Simulation summary

Task: estimate the GGA-PBEsol result for a (100) thin film of PtSi (platinum silicide) (thickness ≈ 8 Å, Al substituted for the outermost Si).
Answer: density of states within about 0.2 eV of the Fermi level 0.482 states/eV per atom

Q: What does GGA-PBEsol give for Ti2Fe (I4/mmm, tetragonal)?
A: The density of states within about 0.2 eV of the Fermi level is 1.156 states/eV per atom, the mean Fermi velocity is 2.466 10⁵ m/s, the shear modulus (Hill average) is 69.46 GPa, the Young's modulus (Hill average) is 182.7 GPa, the elastic constant C11 is 313.6 GPa and the elastic constant C12 is 91.81 GPa.

Task: estimate the r²SCAN result for CuAuSn (I4/mmm, tetragonal).
Answer: density of states within about 0.2 eV of the Fermi level 0.283 states/eV per atom

Task: estimate the GGA-PBEsol result for TmPd2Si2 (I4/mmm, tetragonal).
Answer: density of states within about 0.2 eV of the Fermi level 2.148 states/eV per atom, spin polarisation near the Fermi level -73.89 % and largest spin moment on one atom 1.399 μB